Simulation summary

Tl2Ba (space group No. 194) by r²SCAN -> crystal density 8.73 g cm⁻³, energy above the lowest-energy combination of other phases -68 meV/atom, atomisation energy per atom 2.58 eV per atom, electronic density of states at the Fermi level N(EF) 0.12 per eV per atom
Ba2MgSi (space group P4/mmm) by r²SCAN -> heat of formation -0.32 eV per atom
tantalum disulfide (space group No. 166) by optB86b-vdW -> crystal density 6.88 g cm⁻³, energy above the lowest-energy combination of other phases 28 meV/atom, electronic density of states at the Fermi level N(EF) 0.49 per eV per atom [experimental value: TaS2 (hexagonal): density 6.86 g/cm³ (298 K)]
GaCaSrSbO6 (space group No. 146) by HSE -> calculated direct band gap 3.84 eV
LiBeScN2 (space group P3m1) by HSE -> calculated bandgap 2.96 eV
CsAs4O6Br (space group No. 191) by HSE -> calculated bandgap 4.29 eV
TiPtBa2O6 (space group No. 225) by r²SCAN -> magnetization M 0.00 μB/atom
NaZn4As3 (space group R-3m) by r²SCAN -> crystal density 5.23 g cm⁻³, energy above the lowest-energy combination of other phases -16 meV/atom, atomisation energy per atom 2.30 eV per atom